W3Si4 [I4/mmm] by revTPSS → ΔEf -0.44 eV atom⁻¹
GaCrTeO6 [P42nm] by r2SCAN+U → max. atomic moment 2.43 μ_B, saturation magnetization 0.00 T, energy by which FM order is favored over the best competing order -2 meV per magnetic atom
Zn2PI(110) [I-42d] by DFT-r2SCAN → surface energy γ 0.42 J m-2
Sc4In3Al [P4/mmm] by DFT (LDA) → volumetric mass density 5.69 g cm⁻³, E_hull (compound itself excluded from the hull) 6 meV per atom, total density of states (TDOS) at EF 0.90 per eV per atom